Calculated properties

At the rev-vdW-DF2 level, the reaction Ni(CH2CHCH2)(Cp)* → Ni(Cp)* + CH2CHCH2* on Al/Ni-terminated NiAl(110) precovered with 4.3 C2H5 per nm² (0.94 nm² surface supercell) (remark: the layer rearranges into a higher form than its reference, and a lower one may exist; DFT didn't follow the whole path) shows a Ni-C distance in the transition state (breaking bond) of 2.72 Å, a magnitude of the transition state's imaginary frequency (rigid slab) of 24 cm-1, a net Bader charge on the adsorbate in the transition state of -1.15 e and a zero-point correction to the forward barrier of -0.09 eV.
At the rev-vdW-DF2 level, the band of the O-H stretch of OH bonded to two Al (2 modes per cell) at the reacting site after the step O-SiMe3* + ZnEt2 → O-ZnEt* + SiMe3Et (earlier: SiMe3(NMe2) binds at O-H and loses NMe2 as HNMe2) on surface-hydroxylated α-Al$_{2}$O$_{3}$(0001) with bridge-bonded OH at an areal density of 15.3 nm⁻² (1.4 nm² supercell) (remark: the product may have lower forms) shows a mean length of the stretching bonds of 0.968 Å.
According to r²SCAN, the bound Br–vacancy pair, with the vacancy on the Al site, in RuAl [Pm-3m] (Br with 8 Ru and 6 Al neighbors, including Al vacancy formation, chemical potentials from gaseous Br$_{2}$ for Br and the pure element for Al) (remark: not checked against measurements) has a solution energy (without zero-point energy) of 4.31 eV and a solution energy (with zero-point energy) of 4.34 eV.
According to r²SCAN, an ordered alloy with Sb substituting for 1 of 8 P atoms in InP [F-43m] (electrically neutral F-43m cell of In$_{8}$P$_{7}$Sb, tensile test along [111], fully relaxed apart from the imposed strain) has a strain energy (at 15% tensile strain) of 163.9 meV/atom, a strain energy (at 17.5% tensile strain) of 208.7 meV/atom and a strain energy (at 20% tensile strain) of 246.8 meV/atom.
According to r2SCAN+rVV10, the etch step *ZnBr + HBr(g) → *ZnBr-Br + H (on 1 S), where Br is shared with Zn (HBr splitting its H-Br bond; once the site has reacted with 1 HBr) on bare cubic zinc-blende ZnS(110) (surface unit cell of 1.22 nm²) (remark: not checked against measurements) has an adsorption energy before reaction (negative if bound) of -0.93 eV and a reaction energy (from the separated reactants to the product) of -0.68 eV.
At the r2SCAN+rVV10 level, the band of the Si-O stretch of O bonded to Hf and Si (mixed with the Hf-O stretch of O bonded to Hf and Si; one mode per cell) at the reacting site after the step O-H* + HfCl4 → O-HfCl3* + HCl on α-quartz SiO$_{2}$(0001) with 9.7 geminal SiOH/nm² (1.4 nm² supercell) (remark: not checked against measurements; the product may have lower forms) shows an infrared intensity (per cell, field normal to the surface) of 170 km/mol.
According to r²SCAN, a Ga atom (bonded to 4 O; 2.45 Å from the defect) at an O vacancy (charge 0; the missing O was bonded to 1 In, 1 Ga and 1 Zn; nearest metals In at 1.8 Å, Ga at 2.5 Å, Zn at 2.6 Å, Zn at 2.7 Å and In at 3.3 Å) in amorphous mixed oxide of indium, gallium and zinc in the atomic proportions 3:2:1 (remark: not checked against measurements; a learned potential made the glass; it may ionize in a larger cell; with the core hole its sign may differ) has an initial-state Ga 1s binding-energy shift (relative to its element's mean in the defect-free film) of 0.32 eV and an initial-state Ga 1s binding-energy shift (relative to the same atom without the defect) of 0.41 eV.
At the HSE06 level, a La dopant on a Hf site paired with a Ta dopant on a Hf site in ferroelectric orthorhombic HfO$_{2}$ (charge +1, spin 1/2, about C1 symmetry, nucleus: Hf with 7 O at 2.02 to 2.24 Å, 2.09 Å from the atom with the most spin) (remark: a lower, rearranged state exists; the electron may be partly the host's own; the isotropic part lacks core polarization) shows an isotropic ¹⁷⁷Hf hyperfine coupling a of -25.5 MHz and an axial ¹⁷⁷Hf hyperfine coupling b (A∥ = a + 2b) of -0.89 MHz.
At the ωB97M-V//ωB97X-D3(BJ) level, the reactant complex of the gas-phase abstraction Ir(MeCp)(chd) + F → Ir(cyclo[C(CH2)CHCHCHCH])(chd) + HF (doublet; chd: 1,3-cyclohexadiene) (remark: not checked against measurements) shows an enthalpy at 298 K relative to the separated reactants of -187.4 kJ/mol.
At the RPBE-D3//r2SCAN+rVV10 level, CH$_{4}$ on the Si(100)-(2×1):Br surface, one Br on every dimer atom (molecularly adsorbed at 0.85 per nm²) (remark: not checked against measurements) shows an adsorption energy (negative if bound) of -0.13 eV.
At the r²SCAN level, C on Si's site next to Ti on Si's site in beta-Si3N4 [P63/m] (charge -2) (remark: the ground state's spin is unsure) shows a Bader charge of Si (one atom 2.8 Å from the defect's centre) of 3.08 e, a Bader charge of N (mean over 2 atoms 2.8 Å from the defect's centre) of -2.13 e, a Bader charge of Si (one atom 2.9 Å from the defect's centre) of 3.07 e, a Bader charge of N (one atom 3.1 Å from the defect's centre) of -2.32 e, a Bader charge of Si (one atom 3.4 Å from the defect's centre) of 3.08 e and a Bader charge of N (one atom 3.6 Å from the defect's centre) of -2.21 e.
At the r2SCAN+rVV10 level, monoclinic (P21/c) HfO2 with Eu on 18.8% of the cation sites and compensating vacancies on 4.69% of the O sites (stress-free, one quasi-random Hf26Eu6O61 cell) (remark: not checked against measurements; the polar phase is strongly distorted; a more distorted form of the stress-free polar phase is lower) shows an energy relative to the polar Pca21 phase of -27.9 meV per formula unit.